When Mn2LaNaO6 (space group P4/mmm, no. 123) (+1.6% strain applied along the [110] axis) is calculated with PBEsol (remark: not the ground state), the lattice constant a is 3.769 Å, the lattice constant c is 7.560 Å, the density is 5.689 g/cm³, the mean distance to the nearest neighbour is 2.020 Å, the shortest distance from La to its first shell of neighbours is 2.583 Å and the longest distance from La to its first shell of neighbours is 2.691 Å.
When Nb2LiNaO6 (space group R3, no. 146) is calculated with MACE-MPA-0 (machine-learned potential), the formation energy is -2.60 eV per atom.